AlCo₂Zr (Fm-3m), on the lattice of ZrCo2Ga
functional: DFT-PBEsol
DOS within ~0.2 eV of E_F: 0.503 states/eV per atom
mean Fermi speed: 3.115 10⁵ m/s
spin polarization near the Fermi level: 51.23 %
Hill shear modulus: 87.27 GPa
Young's modulus (Voigt–Reuss–Hill average): 226.0 GPa
C11: 283.4 GPa

CuSrBaP₂ (Cmc2₁)
functional: DFT-r2SCAN
DOS within ~0.2 eV of E_F: 0.572 states/eV per atom